DFT results

When Ga on C's site in 4H-SiC in P63mc (4H polytype, hexagonal (h) C site, charge +1, 2 unpaired electrons, no free-carrier scattering, 1e20 defects/cm³, 300 K, relaxation-time approximation) is calculated with HSE06 (partly with r2SCAN force constants) + T-matrix and Boltzmann transport (remark: the same calculation in r2SCAN missed its lab check on dopants that give free carriers; the defect's scattering is probably a little low; leaves out scattering by the defect's spin or reorientation; from a small supercell, whose images affect the defect strongly), the phonon frequency at 50% cumulative lattice thermal conductivity is 2.2 THz and the cutoff phonon mean free path for 50% accumulation of κ_lat is 1700 nm.